First-principles data

1. KMnF6 (space group P-1): r²SCAN+U conduction-band density-of-states effective mass 4.7 m_e, effective conduction band density of states (300 K) 2.6e+20 cm⁻³, energy separation to the next conduction band of the same spin 3.47 eV, energy separation to the opposite-spin conduction band minimum 2.47 eV, mh 7.2 m_e, density-of-states mass md* for holes 8.4 m_e
2. orthorhombic GdClF2 (space group Cmcm): r²SCAN conduction-band density-of-states effective mass 30 m_e, effective conduction band density of states (300 K) 4.2e+21 cm⁻³, energy separation to the next conduction band of the same spin 0.00 eV, energy separation to the opposite-spin conduction band minimum 1.41 eV, mh 2.4 m_e, density-of-states mass md* for holes 5.8 m_e
3. rhombohedral Rb4PtP2 (space group R-3m): r²SCAN+rVV10 conduction-band density-of-states effective mass 1.8 m_e, effective conduction band density of states (300 K) 6e+19 cm⁻³, energy separation to the next conduction band of the same spin 0.20 eV, mh 4.7 m_e, density-of-states mass md* for holes 6.5 m_e, effective density of states for holes at T = 300 K 4.2e+20 cm⁻³
4. monoclinic RbTaCl6 (space group C2/c): r²SCAN+rVV10 conduction-band density-of-states effective mass 3.9 m_e, effective conduction band density of states (300 K) 1.9e+20 cm⁻³, ΔE to next CB 0.00 eV, mh 6.7 m_e, density-of-states mass md* for holes 16 m_e, effective density of states for holes at T = 300 K 1.7e+21 cm⁻³
5. monoclinic Hg3PuS2Cl6 (space group C2/m): r²SCAN+rVV10 conduction-band density-of-states effective mass 14 m_e, effective conduction band density of states (300 K) 1.3e+21 cm⁻³, energy separation to the next conduction band of the same spin 0.20 eV, energy separation to the opposite-spin conduction band minimum 0.91 eV, mh 2.2 m_e, density-of-states mass md* for holes 1.6 m_e
6. monoclinic Na2TlRhO4 (space group P2/m): r²SCAN conduction-band density-of-states effective mass 0.61 m_e, effective conduction band density of states (300 K) 1.2e+19 cm⁻³, ΔE to next CB 1.55 eV, mh 1.6 m_e, density-of-states mass md* for holes 2.4 m_e, effective density of states for holes at T = 300 K 9.3e+19 cm⁻³
7. PbAl2Ti2O8 (space group P-3): r²SCAN conduction-band density-of-states effective mass 11 m_e, effective conduction band density of states (300 K) 9.3e+20 cm⁻³, ΔE to next CB 0.00 eV, mh 7.4 m_e, density-of-states mass md* for holes 8.1 m_e, effective density of states for holes at T = 300 K 5.7e+20 cm⁻³
8. monoclinic LiAgF2 (space group C2/m): r²SCAN conduction-band density-of-states effective mass 1.2 m_e, effective conduction band density of states (300 K) 3.3e+19 cm⁻³, mh 2.0 m_e, density-of-states mass md* for holes 6.3 m_e, effective density of states for holes at T = 300 K 4e+20 cm⁻³, E(VB) − E(VB−1) 1.05 eV
9. monoclinic Ag8Se2S (space group Cm): r²SCAN conduction-band density-of-states effective mass 1.5 m_e, effective conduction band density of states (300 K) 4.4e+19 cm⁻³, ΔE to next CB 0.63 eV, mh 0.68 m_e, density-of-states mass md* for holes 3.5 m_e, effective density of states for holes at T = 300 K 1.6e+20 cm⁻³
10. monoclinic CsCu2AtCl2 (space group P21/m): r²SCAN+rVV10 conduction-band density-of-states effective mass 0.36 m_e, effective conduction band density of states (300 K) 5.4e+18 cm⁻³, ΔE to next CB 1.33 eV, mh 6.5 m_e, density-of-states mass md* for holes 5.6 m_e, effective density of states for holes at T = 300 K 3.3e+20 cm⁻³
11. triclinic C16H15AgClN3 (space group P-1): r²SCAN+rVV10 conduction-band density-of-states effective mass 7.8 m_e, effective conduction band density of states (300 K) 5.5e+20 cm⁻³, ΔE to next CB 0.00 eV, mh 28 m_e, density-of-states mass md* for holes 8.4 m_e, effective density of states for holes at T = 300 K 6.1e+20 cm⁻³
12. KNaCd2Br6 (space group R3): r²SCAN+rVV10 conduction-band density-of-states effective mass 0.36 m_e, effective conduction band density of states (300 K) 5.4e+18 cm⁻³, ΔE to next CB 3.18 eV, mh 2.1 m_e, density-of-states mass md* for holes 7.8 m_e, effective density of states for holes at T = 300 K 5.5e+20 cm⁻³
13. K6FeCl8 (space group Immm): r²SCAN+U+rVV10 conduction-band density-of-states effective mass 8.2 m_e, effective conduction band density of states (300 K) 5.9e+20 cm⁻³, energy separation to the next conduction band of the same spin 0.21 eV, energy separation to the opposite-spin conduction band minimum 0.60 eV, density-of-states mass md* for holes 9.1 m_e, effective density of states for holes at T = 300 K 6.9e+20 cm⁻³
14. BaIn2Te4 (space group P4/nbm): r²SCAN+rVV10 conduction-band density-of-states effective mass 0.44 m_e, effective conduction band density of states (300 K) 7.3e+18 cm⁻³, ΔE to next CB 0.55 eV, mh 0.81 m_e, density-of-states mass md* for holes 1.7 m_e, effective density of states for holes at T = 300 K 5.5e+19 cm⁻³
15. trigonal ordered Cs0.5Li0.5ReO4 (space group P-3m1): r²SCAN conduction-band density-of-states effective mass 15 m_e, effective conduction band density of states (300 K) 1.4e+21 cm⁻³, ΔE to next CB 0.00 eV, mh 5.7 m_e, density-of-states mass md* for holes 6.9 m_e, effective density of states for holes at T = 300 K 4.6e+20 cm⁻³
16. PrP5O14 (space group P21/c): r²SCAN conduction-band density-of-states effective mass 0.58 m_e, effective conduction band density of states (300 K) 1.1e+19 cm⁻³, ΔE to next CB 0.30 eV, mh 25 m_e, density-of-states mass md* for holes 11 m_e, effective density of states for holes at T = 300 K 9e+20 cm⁻³
17. K3NpSb2Se6 (space group C2/m): r²SCAN+rVV10 conduction-band density-of-states effective mass 1.1 m_e, effective conduction band density of states (300 K) 3.1e+19 cm⁻³, energy separation to the next conduction band of the same spin 0.30 eV, mh 36 m_e, density-of-states mass md* for holes 12 m_e, effective density of states for holes at T = 300 K 1e+21 cm⁻³
18. C8H11NO3S2 (space group P-1): r²SCAN+rVV10 conduction-band density-of-states effective mass 6.6 m_e, effective conduction band density of states (300 K) 4.3e+20 cm⁻³, ΔE to next CB 0.02 eV, mh 3.2 m_e, density-of-states mass md* for holes 5.2 m_e, effective density of states for holes at T = 300 K 3e+20 cm⁻³
19. rhombohedral Li2TiCl6 (space group R-3): r²SCAN+rVV10 conduction-band density-of-states effective mass 13 m_e, effective conduction band density of states (300 K) 1.2e+21 cm⁻³, ΔE to next CB 0.01 eV, mh 1.6 m_e, density-of-states mass md* for holes 3.5 m_e, effective density of states for holes at T = 300 K 1.6e+20 cm⁻³
20. orthorhombic C5H4CuN3O (space group Pnma): r²SCAN+rVV10 conduction-band density-of-states effective mass 7.8 m_e, effective conduction band density of states (300 K) 5.5e+20 cm⁻³, ΔE to next CB 0.00 eV, mh 8.1 m_e, density-of-states mass md* for holes 13 m_e, effective density of states for holes at T = 300 K 1.2e+21 cm⁻³
21. monoclinic Rb2HfBr4Cl2 (space group C2/m): r²SCAN+rVV10 conduction-band density-of-states effective mass 3.8 m_e, effective conduction band density of states (300 K) 1.9e+20 cm⁻³, ΔE to next CB 0.11 eV, mh 1.3 m_e, density-of-states mass md* for holes 2.7 m_e, effective density of states for holes at T = 300 K 1.1e+20 cm⁻³
22. rhombohedral GaTe (gallium telluride) (space group R-3m): r²SCAN+rVV10 conduction-band density-of-states effective mass 0.56 m_e, effective conduction band density of states (300 K) 1.1e+19 cm⁻³, ΔE to next CB 1.32 eV, mh 0.26 m_e, density-of-states mass md* for holes 0.40 m_e, effective density of states for holes at T = 300 K 6.3e+18 cm⁻³ [experiment: GaTe (monoclinic, C2/m): hole mass 1.34 m_e]
23. tetragonal RbCaCl3 (rubidium calcium chloride) (space group I4/mcm): r²SCAN+rVV10 conduction-band density-of-states effective mass 0.43 m_e, effective conduction band density of states (300 K) 7e+18 cm⁻³, ΔE to next CB 0.29 eV, mh 3.2 m_e, density-of-states mass md* for holes 9.8 m_e, effective density of states for holes at T = 300 K 7.7e+20 cm⁻³
24. BaAu2GeSe4 (space group I222): r²SCAN+rVV10 conduction-band density-of-states effective mass 0.46 m_e, effective conduction band density of states (300 K) 7.9e+18 cm⁻³, ΔE to next CB 1.56 eV, mh 0.45 m_e, density-of-states mass md* for holes 0.60 m_e, effective density of states for holes at T = 300 K 1.2e+19 cm⁻³
25. monoclinic LiAg2IrF8 (space group P2/m): r²SCAN+rVV10 conduction-band density-of-states effective mass 6.4 m_e, effective conduction band density of states (300 K) 4.1e+20 cm⁻³, energy separation to the next conduction band of the same spin 0.14 eV, mh 13 m_e, density-of-states mass md* for holes 16 m_e, effective density of states for holes at T = 300 K 1.6e+21 cm⁻³
26. cubic TiTcRhGe (space group F-43m): r²SCAN conduction-band density-of-states effective mass 8.6 m_e, effective conduction band density of states (300 K) 6.4e+20 cm⁻³, ΔE to next CB 0.00 eV, mh 0.18 m_e, density-of-states mass md* for holes 0.43 m_e, effective density of states for holes at T = 300 K 7.1e+18 cm⁻³
27. monoclinic Ba2Ag3US6 (space group C2/m): r²SCAN+rVV10 conduction-band density-of-states effective mass 7.3 m_e, effective conduction band density of states (300 K) 5e+20 cm⁻³, energy separation to the next conduction band of the same spin 0.01 eV, mh 1.3 m_e, density-of-states mass md* for holes 1.9 m_e, effective density of states for holes at T = 300 K 6.5e+19 cm⁻³
28. Ba3TiNb4O15 (space group P4bm): r²SCAN conduction-band density-of-states effective mass 3.6 m_e, effective conduction band density of states (300 K) 1.7e+20 cm⁻³, ΔE to next CB 0.00 eV, mh 3.5 m_e, density-of-states mass md* for holes 7.6 m_e, effective density of states for holes at T = 300 K 5.2e+20 cm⁻³
29. triclinic C16H16N4O6S2 (space group P-1): r²SCAN+rVV10 conduction-band density-of-states effective mass 6.5 m_e, effective conduction band density of states (300 K) 4.1e+20 cm⁻³, ΔE to next CB 0.99 eV, mh 2.8 m_e, density-of-states mass md* for holes 3.9 m_e, effective density of states for holes at T = 300 K 1.9e+20 cm⁻³
30. trigonal CeNiBr6 (space group P-31m): r²SCAN+U+rVV10 conduction-band density-of-states effective mass 38 m_e, effective conduction band density of states (300 K) 5.8e+21 cm⁻³, energy separation to the next conduction band of the same spin 0.00 eV, mh 2.0 m_e, density-of-states mass md* for holes 2.8 m_e, effective density of states for holes at T = 300 K 1.2e+20 cm⁻³
31. orthorhombic RaCeO3 (space group Imma): r²SCAN conduction-band density-of-states effective mass 41 m_e, effective conduction band density of states (300 K) 6.6e+21 cm⁻³, ΔE to next CB 0.00 eV, mh 1.5 m_e, density-of-states mass md* for holes 1.9 m_e, effective density of states for holes at T = 300 K 6.5e+19 cm⁻³
32. cubic Fr2KTlBr6 (space group Fm-3m): r²SCAN+rVV10 conduction-band density-of-states effective mass 0.44 m_e, effective conduction band density of states (300 K) 7.3e+18 cm⁻³, ΔE to next CB 3.19 eV, mh 2.5 m_e, density-of-states mass md* for holes 8.8 m_e, effective density of states for holes at T = 300 K 6.5e+20 cm⁻³